Calculated properties

| Formula | Symmetry | Theory | Theoretical band gap [eV] |
|---|---|---|---|
| Pd2GeSi | P21 | HSE06 | 0.00 |